Simulation summary

crystal & symmetry & method & remark & ΔHf [eV/atom] & measured \\
\hline
In₂B₃AlAs₆ & Cm, monoclinic & optB88-vdW & - & 0.0 & - \\
AlIn₅PNAs₃Sb & P1, triclinic & PET-MAD-S 1.6 (machine-learned potential) & - & -0.3 & - \\
SnSi₂ & Cm, monoclinic & PBEsol & - & 0.1 & - \\
rutile HfO₂ & - & PBE & - & -3.4 & HfO2 (monoclinic, P21/c): formation enthalpy = -1144.7 kJ/mol (298 K) \\
FeB-type HfSi & Pnma, orthorhombic & PBE & - & -0.8 & formation enthalpy = -34 kcal/mol (298 K, listed as formation energy) \\
ordered Sb₂Se₁.₅Te₁.₅ & C2/m, monoclinic & PBE+D3(BJ) & - & -0.2 & - \\
W₂MoGe₂Si₄ & Fmm2, orthorhombic & PBEsol & - & -0.3 & - \\
ordered Hf₀.₅Zr₀.₅VH₄ & R-3m, rhombohedral & PET-OMat-S (machine-learned potential) & - & -0.3 & - \\
Al₃PAs₂ & P3m1, trigonal & PBE & - & -0.5 & - \\
Zn2PBr & P3m1 & r²SCAN+D3(BJ) & - & -0.5 & - \\
Ga2TeSe & P3m1 & PBE+D3(BJ) & - & -0.4 & - \\
ordered ZnSe₀.₇₅S₀.₂₅ & P-43m, cubic & MS2 & doubtful: it includes the strain energy of another functional's geometry & -0.7 & - \\